Calculated properties

Within a test of r2SCAN+U's magnetic order (no splitting calculated), CdFeC2O6 (space group P-1) is found to have an average altermagnetic splitting ⟨ΔE⟩ from HSE06 of 0.000 eV. BaAu7As (space group Pmmn) was studied in r2SCAN, where its B_0 equals 92 GPa. Within HSE06, rock-salt CdS (space group Fm-3m) is found to have a calculated minimum vertical gap between the valence and conduction bands of 2.77 eV. When CdS (P63mc) is measured, the band gap is 2.4 eV (bulk). Pd3Pb2S2 (space group C2/m) was studied in r2SCAN, where its crystal density equals 8.94 g/cm³, its signed distance to the hull of all other phases (positive above) equals 13 meV per atom, its energy of cohesion equals 3.89 eV atom⁻¹ and its density of states at the Fermi energy equals 0.28 per eV per atom. Measurements on Pd3Pb2S2 (laflammeite, monoclinic) find a density of 9.41 g/cm³ (natural mineral, calculated from X-ray cell). Within r2SCAN+rVV10, Cd13Sb10 (space group P1) is found to have a signed distance to the hull of all other phases (positive above) of 18 meV per atom. Au6PdTb (space group Fm-3m) was studied in r2SCAN, where its volume per atom equals 18.4 Å³/atom. CrLiF4 (space group P21/c) was studied in PBE, where its maximum atomic magnetic moment μ_max equals 2.34 μ_B, its saturation magnetisation μ_0M_s equals 0.52 T and its energy of the lowest non-ferromagnetic order relative to the ferromagnetic state equals 0.0 meV per magnetic atom. Within HSE06, ReTe2 (space group P-1) is found to have a calculated bandgap of 0.89 eV. IrTeI (space group Pnma) was studied in HSE06, where its calculated bandgap equals 1.49 eV. Nd2CoCrO6 (space group P21/c) was studied in r2SCAN (remark: 4f levels left out), where its calculated bandgap equals 1.26 eV. Within r2SCAN, Th3Al4 (space group Immm) is found to have an E_f of -0.42 eV atom⁻¹. Within PBE, TiSc2B5 (space group Cmcm) is found to have a magnetic moment per atom of 0.00 Bohr magnetons per atom. Within r2SCAN+rVV10, K3NbO8 (space group I-42m) is found to have a B_0 of 43 GPa. YLiAs2 (space group P4/nmm) was studied in PBE, where its volume per atom equals 19.8 Å³/atom. gammaII-FeLi2SiO4 was studied in r2SCAN+U, where its crystal density equals 3.21 g/cm³ and its signed distance to the hull of all other phases (positive above) equals 6 meV per atom. Li4GeO4 (space group Cmcm) was studied in HSE06, where its magnetic moment per atom equals 0.00 Bohr magnetons per atom. CaTiF5 (space group C2/c) was studied in r2SCAN (remark: the magnetic order is undecided), where its maximum atomic magnetic moment μ_max equals 0.69 μ_B, its saturation magnetisation μ_0M_s equals 0.11 T and its energy of the lowest non-ferromagnetic order relative to the ferromagnetic state equals 0.0 meV per magnetic atom. Within r2SCAN+U+rVV10, TiWBr6 (space group P42/m) (remark: the magnetic order is undecided) is found to have a maximum atomic magnetic moment μ_max of 2.03 μ_B and a saturation magnetisation μ_0M_s of 0.00 T. Within PBE, Fe2RbCl7 (space group P21) is found to have a volume per atom of 37.0 Å³/atom. NbCuCs2Se4 (space group Fddd) was studied in PBE, where its magnetic moment per atom equals 0.00 Bohr magnetons per atom. Within r2SCAN+U+rVV10, VCl2 (space group Fd-3m) is found to have a current spin polarization P (maximized over direction) of 0.0 %, a largest altermagnetic band splitting of 0.00 eV, an avg. altermagnetic splitting ΔE_avg of 0.000 eV and an energy of the lowest non-altermagnetic order relative to the lowest altermagnetic order of -0.7 meV per magnetic atom. BiCaI3 (space group P21/m) was studied in r2SCAN+rVV10, where its E_f equals -1.22 eV atom⁻¹. Within PBE, LaTiSbO6 (space group P312) is found to have a crystal density of 5.35 g/cm³, a signed distance to the hull of all other phases (positive above) of -7 meV per atom and an energy of cohesion of 6.02 eV atom⁻¹. Within r2SCAN+rVV10, PtCs2O4 (space group I4/mmm) is found to have a crystal density of 5.10 g/cm³, a signed distance to the hull of all other phases (positive above) of 169 meV per atom and an energy of cohesion of 3.66 eV atom⁻¹. Within r2SCAN, CuCa2O2Cl (space group R-3m) is found to have a calculated minimum vertical gap between the valence and conduction bands of 3.17 eV. Within r2SCAN+U, with Eu²⁺ and U = 5 eV, GaEuNaF6 (space group P3) is found to have an energy gap E_g including the 4f states at the r2SCAN+U level of 2.60 eV. Within PBE, CeRu3Ge2 (space group P6/mmm) is found to have an E_f of -0.42 eV atom⁻¹. FeSbOF6 (space group Ima2) was studied in r2SCAN+U, where its crystal density equals 3.60 g/cm³ and its signed distance to the hull of all other phases (positive above) equals 45 meV per atom. CoS (space group P42/mnm) was studied in r2SCAN, where its current spin polarization P (maximized over direction) equals 0.0 %, its largest altermagnetic band splitting equals 0.00 eV, its avg. altermagnetic splitting ΔE_avg equals 0.000 eV and its energy of the lowest non-altermagnetic order relative to the lowest altermagnetic order equals -36.1 meV per magnetic atom. orthorhombic InS (space group Pnnm) was studied in r2SCAN+rVV10, where its crystal density equals 5.15 g/cm³, its signed distance to the hull of all other phases (positive above) equals -35 meV per atom and its energy of cohesion equals 3.57 eV atom⁻¹. In experiments on it, the density is 5.18 g/cm³. Fe5NaO8 (space group Pmna) was studied in r2SCAN+U, where its maximum atomic magnetic moment μ_max equals 3.95 μ_B, its saturation magnetisation μ_0M_s equals 0.39 T and its energy of the lowest non-ferromagnetic order relative to the ferromagnetic state equals -259 meV per magnetic atom. Within PBEsol+DMFT at 600 K, FeCoF6 (space group P21/c) (double counting: following, kelvin: 600) is found to have a smaller of the magnetic-ion shares of the valence and conduction band edge states in DMFT, taken as 0 when no gap exists or a wide band sets it of 64 %.